Calculated properties

An O atom (bonded to 1 In and 2 Zn at 1.92 to 2.02 Å) in a-InGaZnO (In:Ga:Zn = 1:1:2) (quenched sample no. 5, free of defects) was studied in LAK on r²SCAN geometries (remark: such values missed their lab check; a learned potential made the glass), where its ¹⁷O quadrupole coupling constant (C_Q) equals 3.67 MHz.
Within HSE06 ΔSCF on r²SCAN+rVV10 geometries, a surface Si atom (bonded to H and 3 Si; 0.3 Å below the adsorbate-free surface's top heavy atom) beside reacted H2Se (split into HSe (on Si) and H (on Si)) on bare (100)-oriented silicon surface with asymmetric dimers in a primitive (2×2) pattern (θ = 0.85 nm⁻²) (remark: its lab check passed, but had no case like this; other products may be lower) is found to have a Si 2p3/2 binding energy (referenced to the vacuum level of the adsorbate-free surface, calibrated to one measured line) of 104.68 eV and a Si 2p3/2 chemical shift referenced to the substrate's own Si 2p3/2 line of 0.39 eV.
non-polar orthorhombic (Pbcn) HfO2 with In on 3.12% of the cation sites and Nb on 3.12% of the cation sites (stress-free, one quasi-random Hf30InNbO64 cell) was studied in r²SCAN+rVV10 (remark: not checked against measurements), where its ΔE vs. Pca2_1 equals 57.1 meV per formula unit.
CF2 on an initially clean (111) surface of CoSi2, topmost layers Si-Co-Si (coverage 0.91 per nm², reacted: split into CF (on Co and Si) and F (on Si), 1 C-F bond opened) was studied in rev-vdW-DF2 (remark: not checked against measurements; other products may be lower), where its ΔE_ads, reactive, from the gas phase (exothermic < 0) equals -3.26 eV.
RhF(ad) + H(ad) → Rh(ad) + HF(ad) on Rh(111) was studied in RPBE//rev-vdW-DF2 (remark: the saddle is only one stage's, and another may be higher; DFT didn't follow the whole path), where its reaction barrier referenced to the separately adsorbed reactants equals 1.09 eV.
RhH(PF3)2(ads) → RhH(PF3)(ads) + PF3(ads) on RhSi(011) with Si termination, MnP structure type, axes b < a < c was studied in r²SCAN+rVV10//rev-vdW-DF2 (remark: the same calculation in rev-vdW-DF2 missed its lab check), where its intrinsic activation energy of the surface step, from the adsorbed reactant equals 1.49 eV.
Ga-vacancy defect near the interface of a pseudomorphically strained Al0.5Ga0.5N epilayer on GaN(0001) (6.0 Å into the Al0.5Ga0.5N from interface 2, the N face, (000-1), of GaN against Al0.5Ga0.5N, at a site bonded to 4 N, Fermi level at the VBM of GaN, against α-Ga) was studied in HSE06 (remark: one site in one model; the defect moves or rebonds away from this site; includes a wider rearrangement of the stack; not converged with the cell's size; a hybrid's energy for a metal is a doubtful reference; not checked against measurements), where its ΔHf (q = +4) equals 6.53 eV.
Within rev-vdW-DF2//r²SCAN+rVV10, the reaction O-H* + Hf(NO3)4 → O-Hf(NO3)3* + HNO3 at a full inhibitor layer of acetic acid (bound by AcOH + OH* → C2H3O2* + H2O; 3.4 per nm²), less one molecule per cell, on non-crystalline SiO2 with 4.1 surface OH groups per square nanometer (1.45 nm² supercell) (remark: not checked against measurements; one patch of a glass that a learned potential made; the slab has a lower form) is found to have an ETS relative to the separated reactants of -0.40 eV, a barrier height measured from the adsorbed state of 0.81 eV, a TS energy on the inhibited surface relative to that on the uninhibited surface, each at its best site of -0.15 eV, a reaction energy to the adsorbed products, relative to the separated reactants of -0.43 eV and a reaction energy from the separated reactants to the separated products of -0.04 eV.
the gas-phase reaction P(OH)2 → P(OH) + OH was studied in a collision-limit estimate on ωB97M(2)//PBE0-D3(BJ) (remark: not checked against measurements), where its log10 k∞ (s⁻¹), upper bound, 200 °C equals -27.0, its log10 k∞ (s⁻¹), upper bound, 300 °C equals -19.4 and its log10 k∞ (s⁻¹), upper bound, 400 °C equals -14.0.
Within r²SCAN+rVV10//rev-vdW-DF2, adsorbed HCHO on Ir(211) (remark: the same calculation in rev-vdW-DF2 missed its lab check) is found to have an Ead (negative = bound) of -2.05 eV and a formation energy referenced to gas-phase CH4, H2O and H2 of 0.56 eV.
An N atom (in NH; bonded to H, and to 3 Mo of the surface) of the adsorbed product of the step NH2* → NH* + H* (earlier: NH2 is adsorbed alone) on bare Mo(110) (coverage 0.89 per nm²) was studied in RPBE ΔSCF on r²SCAN+rVV10 geometries (remark: not checked against measurements; the product may have lower forms), where its ΔBE(N 1s) vs. N bonded to 3 H in gas-phase NH3, after adding the work function Φ of the adsorbate-free surface equals -3.75 eV.
An N atom (bonded to 2 C and Si, and to Ru of the surface; one of 2 alike) of intact adsorbed SiMe2(NMe2)2 on clean RuAl(110) surface (θ = 1.00 nm⁻²) was studied in r²SCAN ΔSCF on r²SCAN+rVV10 geometries (remark: its lab check passed, but had no case like this; the hole is probably overscreened in this small cell), where its nitrogen 1s electron binding energy below the Fermi level after calibration against a single experimental peak equals 399.63 eV.
gaseous MoO2Cl2(NMe3) (name: dichlorodioxo(trimethylamine)molybdenum) was studied in binary-encounter-Bethe (BEB) theory on Hartree-Fock orbitals with an ωB97M-V threshold (remark: not checked against measurements; Hartree-Fock's electronic state may differ from DFT's), where its total ionization cross section at an incident electron energy of 100 eV equals 21.3 Å², its total ionization cross section at an incident electron energy of 200 eV equals 17.5 Å², its total ionization cross section at an incident electron energy of 500 eV equals 10.5 Å² and its total ionization cross section at an incident electron energy of 1000 eV equals 6.42 Å².
Within r2SCAN, an O atom (bonded to 2 Ga and 1 Zn; to 1 In, 2 Ga and 1 Zn without the defect; 3.03 Å from the defect) at an O vacancy holding two H (charge +2; as one H on metal and a hydroxyl; the missing O was bonded to 2 In and 1 Zn; nearest metals In at 2.0 Å, In at 2.3 Å, Zn at 2.7 Å, Ga at 3.4 Å and Ga at 3.6 Å) in InGaZnO4 with an amorphous structure (remark: not checked against measurements; a learned potential made the glass; the structure isn't a minimum in HSE06; without the cell's charged background, about 0.2 eV higher per unit of positive charge; with the core hole its sign may differ) is found to have an initial-state O 1s core-level shift (CLS) from the mean O binding energy in the defect-free film of 0.19 eV and an initial-state chemical shift of the O 1s XPS binding energy from the same atom's defect-free value of 0.26 eV.
The reaction Ge-H* + Sn(NMe2)4 → Ge-Sn(NMe2)3* + HNMe2 (ligand exchange on a hydrogen-ended surface) on 2×1-reconstructed Ge(100) with each dimer atom terminated by one H (1.28 nm² surface cell) was studied in transition-state theory on HSE06-D3(BJ)//r²SCAN+rVV10 with a ωB97M-V cluster correction (remark: not checked against measurements), where its log10 of the rate constant in s⁻¹ from the adsorbed state at 100 °C equals 7.4, its log10 of the rate constant in s⁻¹ from the adsorbed state at 200 °C equals 8.5, its log10 of the rate constant in s⁻¹ from the adsorbed state at 300 °C equals 9.2 and its log10 of the rate constant in s⁻¹ from the adsorbed state at 400 °C equals 9.7.
polar orthorhombic ZrO2 whose cation sites are 6.25% Al and 6.25% Gd, with 3.12% of the O sites vacant to compensate (unstressed, one Zr28Al2Gd2O62 special quasi-random structure, single-domain, long axis labelled 1, positive 3 along the polarization relative to the fluorite parent phase) was studied in LDA (remark: not checked against measurements; a more distorted form of the stress-free polar phase is lower), where its elastic tensor component C11 equals 324 GPa, its elastic tensor component C22 equals 366 GPa, its elastic tensor component C33 equals 334 GPa, its elastic tensor component C23 equals 127 GPa, its elastic tensor component C13 equals 116 GPa and its elastic tensor component C12 equals 148 GPa.
Within HSE06, oxygen vacancy in amorphous In–Ga–Zn–O (In:Ga:Zn = 2:3:1) (averaged over 4 O sites, each coordinated by 2 In, 1 Ga and 1 Zn) (remark: a learned potential made the glass; probably too shallow; leaves out levels buried in the valence band; some of its traps are shallow in r2SCAN, and may ionise in a larger cell) is found to have an occupied KS defect level relative to the CBM, charge state 0 of -1.27 eV.
O solute at the Σ9 (111)/(-1-15)[1-10] asymmetric tilt GB in fcc Cu (1.00 nm² per solute atom) was studied in RPBE (remark: only its sign in r2SCAN was checked against measurements), where its Rice-Wang change in work of separation per solute atom, solute at its most stable site on either fracture surface (negative if embrittling) equals -1.38 eV.
Within PW6B95-D3(BJ)//ωB97X-D3(BJ), the product complex of the gas-phase ligand exchange MoO2F2 + Si2H6 → MoH(O)2F + SiH3SiH2F (singlet) (remark: not checked against measurements) is found to have an enthalpy relative to the separated reactants at 298 K of -20.1 kJ/mol.
The N_O defect in monoclinic hafnium(IV) oxide (space group P2_1/c, No. 14) (charge +2, spin 1/2, on the O site with 3 Hf at a mean 2.08 Å, about C1 symmetry, nucleus: O with 3 Hf at 2.05 to 2.11 Å, 2.71 Å from the atom with the most spin) was studied in HSE06, where its a_iso(¹⁷O) equals -8.76 MHz, its ¹⁷O dipolar hyperfine coupling T (A∥ = a_iso + 2T) equals -4.80 MHz, its e²qQ/h for ¹⁷O equals -0.92 MHz, its asymmetry parameter of the electric-field-gradient (EFG) tensor equals 0.43, its Voronoi spin population of the atom equals 0.027 electrons and its s-orbital spin population in the atom's PAW sphere equals 0.001 electrons.
Within PBEsol, randomly placed Ta atoms on Si sites in tantalum disilicide (space group P6_222, No. 180) (12.2 defects per 100 lattice sites, i.e. 18% of the Si sublattice) is found to have a smallest nearest-neighbour separation between tantalum atoms of 2.62 Å, a shortest Ta–Si distance of 2.52 Å and a smallest nearest-neighbour separation between silicon atoms of 2.48 Å.
MoCl5 on the clean bixbyite Y2O3(111) surface (molecularly adsorbed at 0.52 per nm²) was studied in r²SCAN+rVV10 (remark: at best metastable, as a reacted form is lower in r2SCAN+rVV10), where its surface distortion energy equals 2.10 eV, its adsorbate deformation energy equals 1.92 eV, its interaction term of the adsorption energy, with adsorbate and surface in their deformed geometries equals -8.31 eV, its nonlocal correlation contribution to the adsorption energy (dispersion) equals -0.55 eV, its ΔZPE_ads equals 0.02 eV and its top harmonic vibrational wavenumber of the adsorbate equals 736 cm⁻¹.
The removal of one surface atom as Ru(g) on clean Ru(0001) surface after uptake of 7.9 H atoms/nm² (0.76 nm² surface cell) was studied in r²SCAN+rVV10 (remark: not checked against measurements; an upper bound), where its removal energy at the easiest site found, with any ligands taken from the surface equals 8.35 eV.
HfCl3(H2O)5+ + Cl- = HfCl4(H2O)2 + 3 H2O (aqueous) was studied in r²SCAN-D4/SMD//B3LYP-D4 with 12 explicit outer waters (remark: the same calculation in ωB97M-V/SMD missed its lab check; the method's mean absolute error on like measurements is 1.9 log units), where its log10 of the association constant at 25 °C equals 1.7.
The B_i defect in fluorite calcium difluoride was studied in G0W0@r²SCAN + r²SCAN relaxation energies (remark: a lower state may be missing; the host's gap may be too narrow; not converged with the cell's size; not checked against measurements), where its (1+/0) donor level above the valence band equals 8.00 eV.
A Ga atom (bonded to 5 O; 3.17 Å from the defect) at interstitial H (charge -1; as a hydroxyl; nearest metals Ga at 2.3 Å, Zn at 2.8 Å, Ga at 3.0 Å, Ga at 3.1 Å and Ga at 3.1 Å) in a-Ga-Zn-O (cation ratio Ga:Zn = 5:1) was studied in HSE06 on r²SCAN geometries (remark: such values missed their lab check; a learned potential made the glass; metals trap two of the electrons, and in HSE06 such forms are almost never as stable as charge +1), where its C_Q(⁷¹Ga) equals 20.6 MHz.
Within optB88-vdW//rev-vdW-DF2, the reaction Al(CH3CH(CH2)CH3)(N(CH3)2)* → Al(CH3CH(CH2)CH3)* + N(CH3)2* on Al-terminated Al3Ti(110) (remark: the same calculation in rev-vdW-DF2 missed its lab check) is found to have an intrinsic activation energy of the surface step, from the adsorbed reactant of 0.82 eV.
Within LAK, single missing O atom in a stack of amorphous Al2O3 between two TaN(001) electrodes with 4.8 further O atoms per nm² (interface #1, 9.5 Å from the electrode's outermost atomic layer, in amorphous Al2O3, CN = 2 (Al), 8.0×10¹³/cm²) (remark: one site in one model; unstable Bader basins) is found to have a Bader electron transfer from the defect to the electrode of -0.01.
SiI2OH* → SiIOH* + I* on the Si-terminated tetragonal MoSi2(112) surface was studied in harmonic transition-state theory on rev-vdW-DF2 (remark: this method missed its lab check on barriers), where its log10 of the rate constant of the forward reaction in s⁻¹ at 200 °C equals 10.8, its log10 of the rate constant of the forward reaction in s⁻¹ at 300 °C equals 11.0, its log10 of the rate constant of the forward reaction in s⁻¹ at 400 °C equals 11.2 and its log10 kb (s⁻¹ per site, unit coverages) at 300 °C equals 8.9.
Within B3LYP-D4/C-PCM, the first transition state (TS1) of aqueous Si–N bond cleavage by H2O, assisted by NH3, in the Si(NH2)3-NH2 cluster model of silicon nitride (3 further explicit waters, etchant at 1 mol/L, associative path; at this point: Si-O forms and H transfer) is found to have a Si–N distance to the leaving group of 1.828 Å, an imag. freq. (abs. value) of 834 cm⁻¹, a silicon–oxygen separation along the forming bond of 1.985 Å and a ∠(incoming group···central atom–leaving group) of 176 °.
Within PBE0-D3(BJ) on r²SCAN+rVV10 geometries, the reaction Mg-O + H2O → Mg-OH + H-O of one molecule with one Mg-O bond in amorphous CaMgSi2O6 (at one 2.02 Å bond picked for a low transition state and for a low product, with the attacked Mg bonded to 5 O, and the leaving O to 1 Si, 1 Mg and 1 Ca at angles of 88° and 118° to the bond) (remark: barely checked against measurements; a learned potential made the glass; other bonds change too; probably about 0.2 eV too low, to judge by coupled cluster on molecules; the search is unsure in glasses with a metal; the attacked bond doesn't fully break; includes a lasting rearrangement of the glass) is found to have an ETS (vs. free gas + empty glass) of -0.83 eV.
Within scalar-relativistic CCSD(T), an isolated pair of neutral Mn and Ru atoms (lowest electronic state found, relative to the separate atoms) (remark: not checked against measurements) is found to have an E_int at R = 0.3 Å of 7243.4 eV, an E_int at R = 0.35 Å of 4848.8 eV, an E_int at R = 0.4 Å of 3381.1 eV, an E_int at R = 0.45 Å of 2418.5 eV, an E_int at R = 0.5 Å of 1773.1 eV and an E_int at R = 0.7 Å of 533.8 eV.